DFT results

Calculations on the Ag_Zn–N_O complex in wurtzite ZnO (P6_3mc) (charge 0, spin 1, about C1 symmetry, nucleus: Zn with 3 O at 1.95 to 1.98 Å and 1 N at 1.98 Å, 1.98 Å from the atom with the most spin) with DFT-HSE06 (remark: the ground state is unsure; the isotropic part lacks core polarization) yield an isotropic part of the zinc-67 hyperfine coupling of -10.9 MHz and an axial hyperfine parameter b(⁶⁷Zn) (where A∥ = a + 2b) of 2.11 MHz. With DFT-r2SCAN, we obtain for the Cl_S–H_i complex in 2H-WS2 (P6_3/mmc) (2H polytype, at the measured lattice, charge 0, Cs symmetry, atom: the defect's H, with 1 W and 1 Cl as neighbours) a largest eigenvalue of the on-site force-constant matrix (all other atoms held fixed) of 20.2 eV/Å², an intermediate principal value of the onsite force-constant tensor Φ_ii (all other atoms clamped) of 2.21 eV/Å², a smallest eigenvalue of the on-site force-constant matrix with all other atoms held fixed of 1.45 eV/Å² and a ΔZPE (H − D, harmonic approximation) of 67 meV.